Calculated properties

* thermal AB-cycle ALD of CoSi₂ (A = Co₂(CO)₈, B = SiH₃N(CH₃)₂) on Co/Si-terminated CoSi₂(110), doses: 10 Pa for 2 s then 100 Pa for 10 s, with 5 s purges: a mean-field microkinetic model on rev-vdW-DF2 (worse than guessing on published processes) (remark: this model missed its lab check; growth from the precursor alone may be false; the model has no sink for the precursor's carbon, so any that stays limits growth; saturation is unsure, as dense layers rebuild the surface; self-limited growth, off the film's composition, with solid C favoured) net Co deposition per ALD cycle at 100 °C 0.52 atoms/nm², net Si deposition per ALD cycle at 100 °C 0.52 atoms/nm²
* Co(CO)₃(NO)/N₂O thermal ALD process for Co on Co(0001), doses: 10 Pa for 2 s then 100 Pa for 10 s, with 5 s purges: a mean-field microkinetic model on rev-vdW-DF2 (worse than guessing on published processes) (remark: this model missed its lab check; may miss an oxide, with no Hubbard U; the model has no sink for the precursor's carbon, so any that stays limits growth; by-products leave only because the model's crowding weakens their binding; unlimited, CVD-like growth from an endless supply of gas, with solid CoN (which is unstable to its elements at 300 °C, and so stands for an impure film) favoured) net Co deposition per ALD cycle at 200 °C 70 atoms/nm², net Co deposition per ALD cycle at 300 °C 12000 atoms/nm², net Co deposition per ALD cycle at 400 °C 150000 atoms/nm²